First-principles data

According to r²SCAN+rVV10 with HSE06 band edges, SrO (100) [Fm-3m]/NaNO3 (10-14) [R-3c] has a valence-band edge of SrO above that of NaNO3 of 3.17 eV and a conduction-band edge of SrO above that of NaNO3 of 2.82 eV. According to r²SCAN+rVV10 with HSE06 band edges, BaZrO3 (110) [Pm-3m]/LaSb5O12 (10-14) [R-3m] has a valence-band edge of BaZrO3 above that of LaSb5O12 of 0.626 eV and a conduction-band edge of BaZrO3 above that of LaSb5O12 of 0.601 eV. According to r²SCAN+rVV10 with HSE06 band edges, F-43m ZnSe(110) on Fm-3m Cs2PtCl6(110) has a valence-band edge of ZnSe above that of Cs2PtCl6 of 1.61 eV and a conduction-band edge of ZnSe above that of Cs2PtCl6 of 0.793 eV. At the r²SCAN+rVV10 with HSE06 band edges level, Ca2Sn (100) [Pnma]/Ag2BaSnS4 (001) [I222] shows a valence-band edge of Ca2Sn above that of Ag2BaSnS4 of 0.957 eV and a conduction-band edge of Ca2Sn above that of Ag2BaSnS4 of 0.0157 eV. According to r²SCAN+rVV10 with HSE06 band edges, K2O (111) [Fm-3m]/BaTiO3 (110) [P4mm], fit 2 has a valence-band edge of K2O above that of BaTiO3 of 2.53 eV and a conduction-band edge of K2O above that of BaTiO3 of 2.46 eV. At the r²SCAN+rVV10 with HSE06 band edges level, Cu2SnS3 (010) [Cc]/GaP (110) [F-43m] shows a valence-band edge of Cu2SnS3 above that of GaP of 0.524 eV and a conduction-band edge of Cu2SnS3 above that of GaP of -1.09 eV. At the r²SCAN+rVV10 with HSE06 band edges level, K2SO4 (010) [Pnma]/InP (110) [F-43m] shows a valence-band edge of K2SO4 above that of InP of -3.19 eV and a conduction-band edge of K2SO4 above that of InP of 3.01 eV. According to r²SCAN+rVV10 with HSE06 band edges, CaSnO3 (010) [Pnma]/ZnGeP2 (100) [I-42d] has a valence-band edge of CaSnO3 above that of ZnGeP2 of -2.42 eV and a conduction-band edge of CaSnO3 above that of ZnGeP2 of -0.0791 eV.